With HSE06 + one-dimensional multiphonon theory, we obtain for a Te-for-O substitution (TeO) in baddeleyite-type hafnium(IV) oxide (at the O site with 3 Hf neighbors (average distance 2.08 Å), spin moment 0 μB in the +2 charge state and 1 μB in the +1 charge state) (remark: it has rearranged away from the named sites; one charge is never the lowest (negative U); the host also self-traps holes; depends on where the coupling is taken; such values missed their lab check badly, and real capture can be far faster) a direct multiphonon-emission cross section for valence-band hole capture at 300 K, q = +1 of 7e-23 cm², a direct multiphonon-emission cross section for valence-band hole capture at 450 K, q = +1 of 1.8e-21 cm², a C_p (300 K, direct multiphonon capture, defect charge q = +1 before capture) of 4.6e-16 cm³/s and an apparent activation energy E_σ for hole capture at charge +1, from the cross-section near 300 K of 0.20 eV.